{"formula": "Ca2(O2)F2", "sg": "P-3m1, No. 164", "xc": "r²SCAN+rVV10", "remark": "or more", "hole density-of-states effective mass [m_e]": 50.00, "smallest principal effective mass of holes [m_e]": 50.00, "largest principal effective mass of holes [m_e]": 50}